the gas-phase reaction Ti(N(CH3)2)4 + SiH(NH2)3 → TiH(N(CH3)2)3 + Si(NH2)3(N(CH3)2) (second reactant: a molecular model of a hydride on nitride; surface modeled: silicon nitride) was studied in transition-state theory with Eckart tunneling on ωB97M-V//ωB97X-D3(BJ) (remark: not checked against measurements), where its log10 of the reaction efficiency k/k_coll at 100 °C in the high-pressure limit equals -15.0, its log10 of the reaction efficiency k/k_coll at 200 °C in the high-pressure limit equals -13.3, its log10 of the reaction efficiency k/k_coll at 300 °C in the high-pressure limit equals -12.2 and its log10 of the reaction efficiency k/k_coll at 400 °C in the high-pressure limit equals -11.4.

The reaction SiH(NMe2)3 → Si(NMe2)3* + H* (SiH(NMe2)3 = tris(dimethylamino)silane) at a full inhibitor layer of aniline (bound by aniline → C6H6N* + ½ H2; 1.9 per nm²), less one molecule per cell, on clean ruthenium (0001) surface (surface cell area 1.57 nm², p = 10 Pa) was studied in transition-state theory on optB88-vdW//r2SCAN+rVV10 (remark: not checked against measurements; an upper limit; with estimated vibrations), where its log10 γ (γ = reaction probability per collision) at 250 °C equals 0.0.

the gas-phase abstraction WO2Cl2 + SiH3 → WO2Cl + SiH3Cl was studied in transition-state theory with Eckart tunneling on ωB97M-V//ωB97X-D3(BJ) (remark: not checked against measurements; overstated, as the saddle lies below the reactants; strong spin-orbit coupling is left out), where its log10 of the reaction efficiency k/k_coll at 100 °C in the high-pressure limit equals -1.9, its log10 of the reaction efficiency k/k_coll at 200 °C in the high-pressure limit equals -2.4, its log10 of the reaction efficiency k/k_coll at 300 °C in the high-pressure limit equals -2.7 and its log10 of the reaction efficiency k/k_coll at 400 °C in the high-pressure limit equals -2.9.

Within transition-state theory on rev-vdW-DF2//r2SCAN+rVV10, the reaction [Cl]* + Ru(EtCp)2 → EtCp* + [Cl]Ru(EtCp) (Ru(EtCp)2 = bis(ethylcyclopentadienyl)ruthenium) at a full inhibitor layer of trichloro(propyl)silane (bound by Si(nPr)Cl3 → SiC3H7Cl2* + Cl*; 1.7 per nm²), less one molecule per cell, on bare TiN(100) (1.78 nm² cell, gas at 10 Pa) (remark: not checked against measurements; no saddle was found; the products lie above the transition state; with estimated vibrations) is found to have a log10 γ (γ = reaction probability per collision) at 250 °C of -29.4.

Within transition-state theory on r2SCAN+rVV10, the reaction OH* + aniline → NHPh* + H2O on hydroxylated m-ZrO2(-111) with 4.5 × 10¹⁴ bridging OH/cm² (surface cell area 1.33 nm², p = 10 Pa) (remark: this method missed its lab check on sticking probabilities) is found to have a log10 γ (γ = reaction probability per collision) at 250 °C of -1.7.

Within transition-state theory on r2SCAN+rVV10, the reaction Mo(CO)6 → Mo(CO)5* + CO* at a full inhibitor layer of trimethylamine (bound by NMe3 → C3H8N* + ½ H2; 3.4 per nm²), less one molecule per cell, on bare W(110) (1.48 nm² cell, gas at 10 Pa) (remark: not checked against measurements; an upper limit; the inhibitors move aside, over an unknown barrier; with estimated vibrations) is found to have a log10 γ (γ = reaction probability per collision) at 250 °C of 0.0.

Within transition-state theory on rev-vdW-DF2//r2SCAN+rVV10, the reaction Mo(C6H6)2 → C12H11Mo* + H* (by C-H scission) at a full inhibitor layer of (dimethylamino)trimethylsilane (bound by SiMe3(NMe2) → SiC5H14N* + ½ H2; 2.0 per nm²) on clean molybdenum (110) surface (surface cell area 1.54 nm², p = 10 Pa) (remark: not checked against measurements; a structure isn't fully relaxed; an unconfirmed saddle; the inhibitors move aside, over an unknown barrier; with estimated vibrations) is found to have a log10 γ (γ = reaction probability per collision) at 250 °C of -8.4.

the gas-phase ligand exchange WCl5 + Zn(C2H5)2 → W(C2H5)Cl4 + Zn(C2H5)Cl was studied in transition-state theory with Eckart tunneling on ωB97M-V//ωB97X-D3(BJ) (remark: not checked against measurements; overstated, as the saddle lies below the reactants; strong spin-orbit coupling is left out), where its log10 of the reaction efficiency k/k_coll at 100 °C in the high-pressure limit equals -3.4, its log10 of the reaction efficiency k/k_coll at 200 °C in the high-pressure limit equals -4.1, its log10 of the reaction efficiency k/k_coll at 300 °C in the high-pressure limit equals -4.5 and its log10 of the reaction efficiency k/k_coll at 400 °C in the high-pressure limit equals -4.8.

Within transition-state theory with Eckart tunneling on ωB97M-V//ωB97X-D3(BJ), the homogeneous gas-phase protolytic reaction between Al(CH3)3 and HCl producing Al(CH3)2Cl and CH4 (remark: this method missed its lab check on rates; overstated, as the saddle lies below the reactants) is found to have a log10 of the reaction efficiency k/k_coll at 100 °C in the high-pressure limit of -3.9, a log10 of the reaction efficiency k/k_coll at 200 °C in the high-pressure limit of -3.8, a log10 of the reaction efficiency k/k_coll at 300 °C in the high-pressure limit of -3.7 and a log10 of the reaction efficiency k/k_coll at 400 °C in the high-pressure limit of -3.7.

the gas-phase reaction Hf(CH3O)(MeCp)2(CH3) + C6H5OH → Hf(OC6H5)(CH3O)(MeCp)(CH3) + MeCpH (second reactant: a molecular model of a phenolic hydroxyl; surface modeled: an oxidised carbon mask, or a resist; MeCpH: 1-methylcyclopentadiene) was studied in transition-state theory with Eckart tunneling on ωB97M-V//ωB97X-D3(BJ) (remark: not checked against measurements; part of the path wasn't followed, so the barrier may be higher), where its log10 of the reaction efficiency k/k_coll at 100 °C in the high-pressure limit equals -13.7, its log10 of the reaction efficiency k/k_coll at 200 °C in the high-pressure limit equals -12.4, its log10 of the reaction efficiency k/k_coll at 300 °C in the high-pressure limit equals -11.5 and its log10 of the reaction efficiency k/k_coll at 400 °C in the high-pressure limit equals -10.8.

The reaction OH* + aniline → NHPh* + H2O on (0001) facet of hexagonal La2O3 bearing 10.0 hydroxyl (OH) groups per square nanometer (surface cell area 1.20 nm², p = 10 Pa) was studied in transition-state theory on optB88-vdW//r2SCAN+rVV10 (remark: r2SCAN+rVV10 missed its lab check on sticking probabilities; the slab has a lower form; the surface has many forms, and lower ones may exist), where its log10 γ (γ = reaction probability per collision) at 250 °C equals -6.8.

Within transition-state theory with Eckart tunneling on ωB97M-V//ωB97X-D3(BJ), the gas-phase abstraction WH2Cp2 + CH3 → WHCp2 + CH4 (remark: not checked against measurements; strong spin-orbit coupling is left out) is found to have a log10 of the reaction efficiency k/k_coll at 100 °C in the high-pressure limit of -4.6, a log10 of the reaction efficiency k/k_coll at 200 °C in the high-pressure limit of -4.3, a log10 of the reaction efficiency k/k_coll at 300 °C in the high-pressure limit of -4.0 and a log10 of the reaction efficiency k/k_coll at 400 °C in the high-pressure limit of -3.9.

Within transition-state theory with Eckart tunneling on ωB97M-V//ωB97X-D3(BJ), the formation of IrHCl2(CO)2 from IrCl(CO)2 and HCl by gas-phase oxidative addition (remark: this method missed its lab check on rates; overstated, as the saddle lies below the reactants; may be far slower at low pressure) is found to have a log10 of the reaction efficiency k/k_coll at 100 °C in the high-pressure limit of -1.0, a log10 of the reaction efficiency k/k_coll at 200 °C in the high-pressure limit of -1.6, a log10 of the reaction efficiency k/k_coll at 300 °C in the high-pressure limit of -2.0 and a log10 of the reaction efficiency k/k_coll at 400 °C in the high-pressure limit of -2.3.

Within transition-state theory on optB88-vdW//r2SCAN+rVV10, the reaction N-H* + Mo(NtBu)2(NMe2)2 → N-Mo(NtBu)2(NMe2)* + HNMe2 (Mo(NtBu)2(NMe2)2 = bis(tert-butylimido)bis(dimethylamido)molybdenum) on AlN(0001) slab in which three of every four top aluminum atoms carry NH2 and the fourth carries NH3 (surface cell area 1.00 nm², p = 10 Pa) (remark: r2SCAN+rVV10 missed its lab check on sticking probabilities; a lower path may exist; the polar slab has an unscreened field) is found to have a log10 γ (γ = reaction probability per collision) at 250 °C of -11.2.

Within transition-state theory on optB88-vdW//r2SCAN+rVV10, the reaction O-[C3H9Si]* + Ru(EtCp)2 → O-Ru(EtCp)* + [C3H9Si]EtCp (Ru(EtCp)2 = bis(ethylcyclopentadienyl)ruthenium) at a full inhibitor layer of (dimethylamino)trimethylsilane (bound by SiMe3(NMe2) + H* → SiC3H9* + C2H7N; 3.9 per nm²) on amorphous Ta2O5 with 4.7 OH per nm² (1.27 nm² cell, gas at 10 Pa) (remark: not checked against measurements; from a constrained structure, not a true saddle; one patch of a glass that a learned potential made; the slab has a lower form; with estimated vibrations) is found to have a log10 γ (γ = reaction probability per collision) at 250 °C of -60.6.

the gas-phase reaction Ru(C2H5)Cp(CO) + Si(OH)(NH2)3 → RuH(OSi(NH2)3)(C2H5)Cp(CO) (second reactant: a molecular model of a silanol on nitride; surface modeled: silicon nitride) was studied in transition-state theory with Eckart tunneling on ωB97M-V//ωB97X-D3(BJ) (remark: not checked against measurements), where its log10 of the reaction efficiency k/k_coll at 100 °C in the high-pressure limit equals -18.7, its log10 of the reaction efficiency k/k_coll at 200 °C in the high-pressure limit equals -16.2, its log10 of the reaction efficiency k/k_coll at 300 °C in the high-pressure limit equals -14.6 and its log10 of the reaction efficiency k/k_coll at 400 °C in the high-pressure limit equals -13.5.

Within transition-state theory on HSE06-D3(BJ)//r2SCAN+rVV10, the reaction Ru(PhEt)(Et-chd) → Ru(PhEt)* + Et-chd (with further changes of bonds; Ru(PhEt)(Et-chd) = (1-ethyl-1,4-cyclohexadiene)(ethylbenzene)ruthenium) on a-SiO2 with a surface OH coverage of 4.1 per nm² (surface cell area 1.45 nm², p = 10 Pa) (remark: r2SCAN+rVV10 missed its lab check on sticking probabilities; a higher saddle may lie on the way; a lower path may exist; one patch of a glass that a learned potential made; other bonds change too; the products lie above the transition state; the slab has a lower form) is found to have a log10 γ (γ = reaction probability per collision) at 250 °C of -9.5.

The reaction O-H* + MoOCl4 → O-MoOCl3* + HCl at a full inhibitor layer of aniline (bound by aniline + OH* → C6H6N* + H2O; 4.5 per nm²) on a-Al2O3 with a surface OH coverage of 7.2 per nm² (surface cell area 1.11 nm², p = 10 Pa) was studied in transition-state theory on HSE06-D3(BJ)//r2SCAN+rVV10 (remark: not checked against measurements; from a constrained structure, not a true saddle; one patch of a glass that a learned potential made; the slab has a lower form; with estimated vibrations), where its log10 γ (γ = reaction probability per collision) at 400 °C equals -21.2.

The reaction Ru(cymene)(chd) → Ru(cymene)* + chd (Ru(cymene)(chd) = (1,3-cyclohexadiene)(p-cymene)ruthenium) on amorphous WO3, OH coverage 4.1 nm⁻² (native WOx model) (surface cell area 1.46 nm², p = 10 Pa) was studied in transition-state theory on HSE06-D3(BJ)//r2SCAN+rVV10 (remark: r2SCAN+rVV10 missed its lab check on sticking probabilities; a lower path may exist; an upper limit; from a constrained structure, not a true saddle; its electronic state is in doubt; one patch of a glass that a learned potential made; with estimated vibrations), where its log10 γ (γ = reaction probability per collision) at 250 °C equals -14.2.

the gas-phase silylation reaction Sn(CH3)4 + SiH4 → Sn(SiH3)(CH3)3 + CH4 was studied in transition-state theory with Eckart tunneling on ωB97M-V//ωB97X-D3(BJ) (remark: not checked against measurements), where its log10 of the reaction efficiency k/k_coll at 100 °C in the high-pressure limit equals -41.0, its log10 of the reaction efficiency k/k_coll at 200 °C in the high-pressure limit equals -33.0, its log10 of the reaction efficiency k/k_coll at 300 °C in the high-pressure limit equals -27.8 and its log10 of the reaction efficiency k/k_coll at 400 °C in the high-pressure limit equals -24.0.

the bimolecular gas-phase addition step H2O + MoO2Br2 → MoO(OH)2Br2 was studied in transition-state theory with Eckart tunneling on ωB97M-V//ωB97X-D3(BJ) (remark: not checked against measurements; may be far slower at low pressure), where its log10 of the reaction efficiency k/k_coll at 100 °C in the high-pressure limit equals -15.2, its log10 of the reaction efficiency k/k_coll at 200 °C in the high-pressure limit equals -13.1, its log10 of the reaction efficiency k/k_coll at 300 °C in the high-pressure limit equals -11.6 and its log10 of the reaction efficiency k/k_coll at 400 °C in the high-pressure limit equals -10.6.

The reaction [C4H9O3P]H* + MoCl5 → [C4H9O3P]MoCl4* + HCl at a full inhibitor layer of butylphosphonic acid (bound by BuPO3H2 → PC4H10O3* + H*; 3.8 per nm²) on bare TiSi2 (C54) (001) (surface cell area 1.57 nm², p = 10 Pa) was studied in transition-state theory on r2SCAN+rVV10 (remark: not checked against measurements; each molecule is taken to wait as the bound ion; from a constrained structure, not a true saddle; the constraint may raise the top; the products lie above the transition state; the slab has a lower form; with estimated vibrations), where its log10 γ (γ = reaction probability per collision) at 400 °C equals -2.0.

Within transition-state theory on HSE06-D3(BJ)//r2SCAN+rVV10, the reaction O-H* + HfCp2Cl2 → O-Hf(C5H5)2Cl* + HCl (HfCp2Cl2 = dichlorobis(cyclopentadienyl)hafnium) on Mo native oxide, modeled as a-MoO3 with 4.1 OH/nm² (surface cell area 1.46 nm², p = 10 Pa) (remark: r2SCAN+rVV10 missed its lab check on sticking probabilities; from a constrained structure, not a true saddle; one patch of a glass that a learned potential made; with estimated vibrations) is found to have a log10 γ (γ = reaction probability per collision) at 250 °C of -0.1.

Within transition-state theory with Eckart tunneling on ωB97M-V//ωB97X-D3(BJ), the gas-phase ligand exchange Ni(CH2CHCH2)Cp + SiH2Cl2 → NiHCp + SiHCl2CH2CHCH2 (remark: not checked against measurements; needs a change of spin, so may be far slower) is found to have a log10 of the per-collision reaction efficiency for the triplet channel at 100 °C in the high-pressure limit of -16.3, a log10 of the per-collision reaction efficiency for the triplet channel at 200 °C in the high-pressure limit of -14.1, a log10 of the per-collision reaction efficiency for the triplet channel at 300 °C in the high-pressure limit of -12.6 and a log10 of the per-collision reaction efficiency for the triplet channel at 400 °C in the high-pressure limit of -11.5.